Calculated properties

1. surface of HS–Si–Si–OCH$_{3}$ dimers strained by −1%: VASP (PBE, half hole) ΔE$_{B}$(O 1s) -0.38 eV, left-atom Si 2p core level shift 0.58 eV
2. (Na, Pb)-codoped SnO (10^19.56 and 10^19.4 cm⁻³, respectively) grown at 300 °C and an anion share of 1: VASP (PBEsol with hybrid band edges) log10 hole carrier concentration (cm-3) 19.42, log10 of the compensating charge density in cm⁻³ 14.07, log10 concentration at the solubility limit (at./cm³) 17.50, dopant supersaturation 0.379 eV
3. alpha-AgAlO$_{2}$, substitutional nitrogen on the oxygen site: the study of a defect (r²SCAN, against HSE06's band edges) defect formation enthalpy at mid-gap E$_{F}$ under the growth conditions most favourable to the defect 5.01 eV
4. SiO$_{2}$ of zeolite framework type ATO at a temperature of 370 K and a pressure of 4 bar, pure xenon gas: VASP (PBE-TS) activation barrier for diffusion in the crystal 0.697 RT, log10 of the Henry's law constant in mmol/(g bar) 1.22
5. PbZnF$_{4}$ (lead zinc fluoride) (I4$_{1}$/a, tetragonal), element: F, temperature: 800, vacancies: 0: PET-MAD corrected by r²SCAN, by classical dynamics log10 tracer self-diffusion coefficient of fluorine at 800 K with no defects introduced (DFT-corrected force-field MD, value or upper bound) -6.58 cm²/s, log F-ion conductivity (or upper bound) of the defect-free crystal at 800 K -1.42 log₁₀ of S/cm, Arrhenius activation energy of fluorine diffusivity in the pristine bulk crystal from MD simulations using a DFT-corrected machine-learning potential 1.23 eV
6. monoclinic Li$_{2}$SnO$_{3}$: r2SCAN meta-GGA density ρ 5.03 g/cm3, energy above the convex hull of competing phases -48 meV per atom, cohesive energy (E$_{coh}$) 4.53 eV/atom; vs experiment: density = 4.98 g/cm³ (β, single crystal, X-ray density, X-ray diffraction)
7. Ti$_{2}$WC$_{3}$ (titanium tungsten carbide) (C2/m, monoclinic), (131) face: RPBE E$_{a}$(H$_{2}$(g) dissociative adsorption, RPBE) 0.82 eV, E$_{TS}$ for H$_{2}$ dissociation in RPBE 0.82 eV, RPBE energy of H$_{2}$ fragments coadsorbed on neighboring sites 0.78 eV
8. CsIr2P2 (I4/mmm), (001) surface: GGA-PBE surface energy per unit area 0.24 J/m^2
9. Nd$_{4}$Ni$_{2}$PbSb$_{3}$ (neodymium nickel lead antimonide) (Cmm2, orthorhombic): r2SCAN meta-GGA (remark: 4f moments left out) magnetic moment 0.00 μ_B/atom
10. WS$_{2}$ doped to 10^19.6 cm⁻³ with niobium and grown at 600 °C with the anion chemical potential a fraction 0 of the way from the anion-poor to the anion-rich limit: our DFT code (r²SCAN) log10 hole carrier concentration (cm-3) 19.17, acceptor level E$_{A}$ 0.110 eV, dopant supersaturation -0.0811 eV
11. Os3IrB4 (Amm2): r2SCAN meta-GGA density ρ 16.10 g/cm3, cohesive energy (E$_{coh}$) 7.28 eV/atom, DOS(E$_{F}$) 0.218 per eV per atom
12. Ag2HgOBr2 (Cmc21): HSE06 hybrid DFT calculated bandgap energy 1.66 eV